First-principles data

Q: What does r2SCAN give for an O atom (bonded to 3 In and 1 Zn; 3.55 Å from the defect) at interstitial H (charge -1; as H on metal; nearest metals In at 1.8 Å, In at 1.9 Å, Ga at 3.1 Å, Ga at 3.2 Å and Zn at 3.4 Å) in InGaZnO4 with an amorphous structure (remark: such values missed their lab check; a learned potential made the glass; usually not the lowest form at this charge; includes a lasting rearrangement of the glass)?
A: The quadrupole coupling C_Q of ¹⁷O is -2.11 MHz and the field-gradient asymmetry η is 0.05.